First-principles data

InGaPSb (P3m1, No. 156)
functional: HSE06
calculated E_g^dir: 0.579 eV

Cd4SnSe5 (I4/mmm, No. 139)
functional: r2SCAN+SOC
mean density of states in a window of roughly ±0.2 eV centred on E_F: 0.137 states/eV per atom

Mg5PdGa (P4/mmm)
functional: r2SCAN-L
formation enthalpy: -0.27 eV per atom

ZrMoCo4 (F-43m)
functional: SevenNet-l3i5 (machine-learned potential)
formation enthalpy: -0.16 eV per atom

ScPd2Zn3 (P6/mmm, No. 191)
functional: vdW-DF-C09
cell volume per atom: 15.7 Å3/atom

Cd6TeS5 (Cm, No. 8)
functional: rVV10
isotropic shear modulus μ (Hill approximation): 8.78 GPa
E_VRH: 22.85 GPa
Poisson's ratio (Hill): 0.302

CaAgSi3 (I4mm, No. 107)
functional: PET-MAD-S 1.6 (machine-learned potential)
lowest ω_opt(Γ) (< 0 if imaginary): 88.94 1/cm

ZrCoGe2Si2 (R3m, No. 160)
functional: r²SCAN
phonon-limited basal-plane resistivity at 300 K: 23.39 μΩ cm
phonon-induced electrical resistivity in the c direction at 300 K: 15.52 μΩ cm
total EPC strength λ: 0.278
electron MFP at 300 K: 10.26 nm

HgZn4Te5 (P3m1, No. 156)
functional: LDA
cell volume per atom: 28.6 Å3/atom

MoRhCu2 (P4/mmm, No. 123)
functional: PET-MAD-S 1.6 (machine-learned potential)
remark: doubtful: the cell is unstable against strain in DFT
compression modulus: 182 GPa

AsP (P-3m1, No. 164)
functional: rVV10
lowest ω_opt(Γ) (< 0 if imaginary): 34.22 1/cm

Ta3TeS (Cmcm, No. 63)
functional: rVV10
cell volume per atom: 21.7 Å3/atom

NbRh (P4/mmm, No. 123)
functional: HISS
mean density of states in a window of roughly ±0.2 eV centred on E_F: 0.665 states/eV per atom
average electron speed at the Fermi level: 7.361 10⁵ m/s

AlGaTe3 (Cc, No. 9), ε_biax = -2% in the (100) plane
functional: LDA
remark: doubtful: the k-points may have missed a band edge, or a crossing of bands
calculated VBM–CBM gap: 0.33 eV

GaIn3As3Sb (Cm)
functional: r²SCAN
cell volume per atom: 28.5 Å3/atom

BeAg2GeS4 (I-4, No. 82), applied [110]–[001] shear of +3.38%
functional: r²SCAN
calculated VBM–CBM gap: 1.95 eV

CaAgRhH6 (F-43m, No. 216), -0.75% [001] uniaxial strain
functional: PBEsol
lowest ω_opt(Γ) (< 0 if imaginary): -138.2 1/cm
orientationally averaged electronic relative permittivity ε_r,∞: 5.968
mean long-wavelength refractive index: 2.443
optical anisotropy Δn (n_e − n_o): -0.005

Mg2CoZnCu2 (C2/m, No. 12)
functional: HSE06
compression modulus: 97 GPa

K2Li4LaAcAs4 (C2/m)
functional: r2SCAN+SOC
hole conductivity effective mass (directional harmonic mean): 0.383 m_0

Co2HfGe2 (I4/mmm)
functional: HSE06
mean density of states in a window of roughly ±0.2 eV centred on E_F: 0.328 states/eV per atom

MgHgSe2 (R3m)
functional: r²SCAN
cell volume per atom: 27.9 Å3/atom

MnCo2S4 (P-1, No. 2)
functional: SevenNet-0 (machine-learned potential)
remark: not the ground state
compression modulus: 64 GPa

BaGe2Si2 (P-3m1, No. 164)
functional: PET-OMat-S (machine-learned potential)
lowest ω_opt(Γ) (< 0 if imaginary): 74.32 1/cm

CsZn2BO3Cl2 (R32, No. 155), under biaxial strain of -1.5% in the (0001) plane, other dimensions fixed
functional: PBEsol
energy relative to the unstrained structure: 4.145 meV/atom
average in-plane stress (tensile positive): -1.998 GPa